{"compound": "ScTiO", "space_group": "P4/nmm", "system": "(110) surface, 4.4 Å film", "method": "DFT (r2SCAN)", "surface formation energy [J m-2]": 1.41}